First-principles data

Q: What does HSE06 on r²SCAN geometries give for an O atom (bonded to 2 In and 2 Zn; 3.04 Å from the defect) at an O vacancy (charge +2; the missing O was bonded to 2 In and 1 Zn; nearest metals Zn at 2.2 Å, In at 2.6 Å, In at 2.6 Å, Zn at 2.9 Å and In at 3.1 Å) in amorphous In-Ga-Zn oxide (In:Ga:Zn = 3:1:2) (remark: such values missed their lab check; a learned potential made the glass)?
A: The ¹⁷O quadrupole coupling C_Q (eQV_zz/h) is -1.83 MHz.